Computed values

At the r2SCAN+rVV10 level, Zr11Te8 (space group P2/m) shows an E_f of -0.91 eV atom⁻¹.
According to r²SCAN, trigonal Ru3P2 (space group P-3m1) has a magnetization M of 0.00 Bohr magnetons per atom.
At the HSE (33% exact exchange) with PBEsol spin-orbit shift level, CuI:Li ([Li] = 10^15 cm⁻³, growth temperature 200 °C, anion share 0.8) shows an acceptor level above the valence band maximum of 0.150 eV.
According to r2SCAN+rVV10, orthorhombic NbMo2Re (space group Immm) has a theoretical density of 12.35 g/cm^3, a cohesive energy of 6.82 eV atom⁻¹ and a D(EF) of 0.51 per eV per atom.
At the r2SCAN+rVV10 level, the (1 0 0) tetragonal La2RuIr surface (space group I4/mmm) shows an electron work function of 2.93 eV.
At the RPBE level, Ru(0001) covered with a layer of Ir3Pt shows a lowest energy of exchange with the subsurface layer of 0.20 eV, an OH adsorption energy relative to the scaling line of 0.09 eV and a dissolution potential of 1.20 V.
At the GGA-PBE level, SrRu2As2 (space group I4/mmm) shows a volume of 20.1 Å³ per atom.
According to HSE06 with charged-cell correction, 4H-SiC, doped with 10^19.6 cm⁻³ Al, grown at 1950 °C with anion share 0.5 and 10^−1 bar of hydrogen (remark: hydrogen from H2 or its compound with the anion, whichever gives it the lower chemical potential) has an acceptor level above the valence band maximum of 0.213 eV.
At the VASP (PBE) level, Au/Pd(100) (T = 490 K, F = 100 ML/s) shows an activation energy for terrace diffusion of 0.601 eV, an Ea for step descent of 0.497 eV, a log₁₀ of the nucleation density in islands/cm² of 12.75, an uncoated seed fraction at a nominal thickness of 1 ML of 3.80 % and a fraction exchanged into the seed of 0.4 %.
At the a learned potential, on a structure that the potential relaxed and DFT didn't level, tetragonal TiNiCuSi2 (space group P4/nmm) shows a mean atomic volume of the structure optimised with a machine-learned potential and not with DFT of 13.12 Å³ per atom, a MLIP formation energy (MLIP-relaxed structure, no DFT relaxation) of -0.427 eV atom⁻¹ and a ΔE_MLIP vs. competing phases (MLIP-relaxed, not DFT-relaxed) of 99 meV/atom.
At the r2SCAN+U level, Sr2CrNpO6 (space group I4/m) shows a theoretical density of 6.94 g/cm^3 and a decomposition energy (negative if stable) of -3 meV/atom.
According to r²SCAN, trigonal Ho2CF2 (space group P-3m1) (remark: 4f moments left out) has a magnetization M of 0.00 Bohr magnetons per atom.
At the r²SCAN level, the (1 1 0) cubic MgPtAs surface (space group F-43m) shows an electron work function of 4.25 eV.
At the HSE06+D3 level, trigonal PbAsO3Cl (space group P-3) shows a magnetization M of 0.00 Bohr magnetons per atom.
At the r2SCAN+rVV10 level, orthorhombic K2PtF6 (space group Pnma) shows an energy gain upon hole self-trapping of 1.12 eV and an energy of the self-trapped hole level above the valence band maximum of 2.35 eV.
According to r²SCAN, Mg2ScAlO5 (space group R3m) has an E_f of -3.27 eV atom⁻¹.